DFT results

According to DD-RSH-CAM, an In dopant on an Al site in B3 aluminum phosphide has a shortest In–P bond length, q = 0 of 2.52 Å and an indium displacement from the lattice site in the 0 charge state of 0.04 Å.